Calculated properties

| formula | symmetry | method | hole-polaron mass m_pol [mₑ] |
|---|---|---|---|
| SbSe3Si | R-3 | r²SCAN+rVV10 and r²SCAN | 0.84 |